First-principles data

According to SevenNet-l3i5 (machine-learned potential), Li₄Mg₂AuGa in R3m, #160 has an incompressibility of 39 GPa.
According to PBEsol, the (110) surface of CdHgTe2 in Pmc21 (4.0 Å film) has an ionisation energy of 5.18 eV.
At the PBE+D3(BJ) level, the (112̄0) surface of Sn₄C₃Ge in R3m, #160 (3.8 Å thick film) shows an electron affinity χ of 4.34 eV.
At the revPBE level, a sheet of SnSe2 shows an electron affinity χ of 5.12 eV.
At the PBEsol level, In4Ga2P3SbAs2 in Cm shows an E_mix (ref. In₄Ga₂P₃Sb₃ and In₄Ga₂P₃As₃, both Cm) of 10.47 meV/atom.
According to r²SCAN+rVV10, the point defect Ga_Al⁰ in luzonite Al₀.₂₅Ga₀.₇₅As in P4̄3m, #215 (64 atoms per supercell, pure elements as reference) (remark: doubtful: it includes the strain energy of another functional's geometry) has an E_f of 0.32 eV.
At the LDA level, the (100) surface of SiGeN2O in P21 (19.1 Å film) shows a nearest-neighbor distance averaged over all atoms of 1.677 Å, a slab thickness between the outermost nuclei of 17.51 Å and a minimum distance between any two atoms of 1.593 Å.
At the PBE level, the (110) surface of HfZrCrN₃ in I4mm, #107 (6.7 Å thick film) shows a N(E) within ~0.2 eV of E_F of 0.311 states/eV per atom and a highest spin moment of any atom of 2.699 μ_B.